Computed values

Crystal  Symmetry  Method  Remark  Electron band mass [m0]
Sr$_4$PbTe$_3$Se$_2$  Cm  rev-vdW-DF2  doubtful  0.18